Computed values

compound & space group & case & theory & remark & result & observed \\
\hline
K$_{6}$MnCl$_{8}$ & Fm-3m & - & DFT-PBEsol & - & ΔH$_{f}$ -1.82 eV per atom & - \\
Hf$_{2}$SnGeO$_{8}$ & Immm & - & SCAN & - & CBM effective mass 0.34 m0 & - \\
nickel tungstate (NiWO$_{4}$) & P2/c & (0 0 1) surface plane, 9.7 Å thick film & PBE+U & doubtful: it includes the strain energy of another functional's geometry & surface energy γ 1.18 J/m2 & - \\
Hf4Zr2CN5 & Cm & - & DFT-PBEsol & - & electronic DOS in a window of about ±0.4 eV centered on the Fermi energy 0.284 states/eV per atom; energy of mixing ΔE$_{mix}$ (reference states: Hf$_{2}$ZrN$_{3}$ and Hf$_{2}$ZrC$_{3}$, both in space group C2/m) -25.24 meV per atom & - \\
willemite-II silicon nitride & I-43d & neutral nitrogen vacancy, 28-site supercell, μ_N at the N-rich limit & DFT-PBE & doubtful & defect formation energy 5.15 eV & - \\
ZnCd$_{5}$Te$_{6}$ & P31m & neutral tellurium vacancy (site 1 of 3), 36 atoms/cell & DFT-PBEsol & - & average outward relaxation of the first-neighbor shell around the defect -0.319 Å; largest displacement magnitude among host-lattice atoms 1.203 Å & - \\
GeSi$_{3}$H & - & 2D form, Br-terminated in place of the outermost H & DFT-PBEsol & - & ionisation energy 5.23 eV & - \\
Hf$_{2}$CO & R-3m & neutral hafnium vacancy, 28 atoms/cell & DFT-r2SCAN & - & electronic DOS in a window of about ±0.4 eV centered on the Fermi energy 0.235 states/eV per atom & - \\
CsRbPb$_{2}$Cl$_{3}$IBr$_{2}$ & Pmm2 & - & DFT-PBEsol & - & hole eff. mass (directional harmonic avg.) 0.195 m0; maximum zone-centre vibrational frequency of the computational cell 211.2 cm-1 & - \\
Pt3TeSSe4 & Cm & - & DFT-r2SCAN & - & electronic DOS in a window of about ±0.4 eV centered on the Fermi energy 0.203 states/eV per atom & - \\
MgZnSiO$_{4}$ & Imma & neutral oxygen vacancy (next to 1 Mg, 1 Si and 2 Zn), 28-atom supercell, referenced to the pure elements & SevenNet-0 (machine-learned potential) & - & defect formation energy 5.47 eV & - \\
MgZnIn4O8 & F-43m & - & DFT (LDA) & - & ΔH$_{f}$ -1.98 eV per atom & - \\
Hf$_{3}$Ti$_{2}$MoN$_{6}$ & Pm & - & DFT-PBEsol & - & ΔH$_{f}$ -1.70 eV per atom & - \\
PbSnSSe & R3m & (11-20) surface, 8.5 Å film & HSE06@PBE & - & computed band gap E$_{g}$ 1.48 eV & - \\
Zr2Rh & I4/mcm & (101) surface, 10.5 Å film & DFT-PBEsol & - & electronic DOS in a window of about ±0.2 eV centered on the Fermi energy 1.257 states/eV per atom & - \\
LiPdGa$_{2}$ & Fm-3m & copper at the palladium position, substituted fraction x = 1/8 & DFT-PBEsol & - & substitution energy 1.32 eV & - \\
CoNiGe$_{2}$ & Pmc2$_{1}$ & +2% biaxial strain in the (100) plane, indexed on the ordered cell & AM05 & - & electronic DOS in a window of about ±0.4 eV centered on the Fermi energy 0.463 states/eV per atom & - \\
HgZnSSe & P3m1 & - & PBE0 & - & computed widest DOS gap near the Fermi level E$_{F}$ 2.160 eV; computed E$_{gap}$ (HOMO-LUMO) 2.160 eV & - \\
Al$_{2}$Ga$_{2}$P$_{2}$AsSb & Cm & (0 1 0) surface plane, 8.0 Å thick film & DFT-PBEsol & - & surface energy γ 0.69 J/m2 & - \\
Ni2GeSi & Pmc21 & - & DFT-PBEsol & - & mean atomic volume 12.5 Å^3/atom & - \\
BaMn$_{2}$Sb$_{2}$ & I4/mmm & molybdenum at the manganese position, doped with 25% molybdenum & DFT-r2SCAN & not the ground state; doubtful & electronic DOS in a window of about ±0.4 eV centered on the Fermi energy 0.389 states/eV per atom; spin polarization P close to the Fermi level -38.40 %; total spin moment per cell 10.73 μB; maximum local spin moment 3.948 μB & - \\
Bi$_{2}$Se & P-3m1 & neutral bismuth vacancy (site 2 of 4), 36 atoms/cell & DFT-r2SCAN & doubtful & electronic DOS in a window of about ±0.4 eV centered on the Fermi energy 0.336 states/eV per atom & - \\
Th4As3PTe4 & I-42m & - & DFT-PBEsol & doubtful: the cell and its end members may not have kept one structure & energy of mixing ΔE$_{mix}$ (reference states: ThAsTe and ThPTe, both in space group P4/nmm) 3.640 meV per atom & - \\
CdZn$_{5}$S$_{3}$Se$_{3}$ & P3m1 & gallium at the zinc position (site 5 of 5), doped with 5% gallium & DFT-PBEsol & doubtful: the moment doesn't fit the electron count, so bands are partly filled on this k-mesh & total spin moment per cell 0.556 μB; maximum local spin moment 0.122 μB & - \\
Li3TlSe3 & Pm-3m & - & DFT-r2SCAN & doubtful & electronic DOS in a window of about ±0.4 eV centered on the Fermi energy 0.217 states/eV per atom & - \\
molybdenum (Mo) & - & (1 1 0) surface plane, 20.1 Å thick film & DFT-PBE & - & surface energy γ 2.92 J/m2 & Mo (bcc, Im-3m): mean surface energy 2.2 J/m² \\
lead(II) oxide (PbO) & Pmn2$_{1}$ & 2D form, number of layers: 2 & PBE+D3(BJ) & - & CBM effective mass 0.29 m0 & - \\
LaAu & Cmcm & under -0.5% of biaxial strain in the (001) plane & DFT-PBEsol & - & electronic DOS in a window of about ±0.4 eV centered on the Fermi energy 0.823 states/eV per atom & - \\
Ni$_{3}$Sn$_{4}$ & C2/m & - & DFT (LDA) & - & electronic DOS in a window of about ±0.2 eV centered on the Fermi energy 0.381 states/eV per atom & - \\
MgAl$_{2}$N$_{2}$ & R-3m & (11-20) surface plane, 4.5 Å thick film & DFT (LDA) & - & electron affinity (EA) 3.66 eV & - \\
NaLiSi$_{4}$N$_{6}$ & Cm & - & DFT (LDA) & - & hole eff. mass (directional harmonic avg.) 2.292 m0 & - \\
B31 rhodium germanide & - & (1 0 0) surface plane, 5.7 Å thick film & DFT-r2SCAN & doubtful & electronic DOS in a window of about ±0.2 eV centered on the Fermi energy 0.580 states/eV per atom & - \\